Calculated properties

RPBE//r2SCAN+rVV10 gives the reaction MoF6 → MoF5* + F* on O-precovered W(110) (θ = 0.5 ML, threefold hollows, 2×1 structure) (1.13 nm² cell) (remark: not checked against measurements; other bonds change too) an energy of the adsorbed products relative to the separated reactants of 0.27 eV.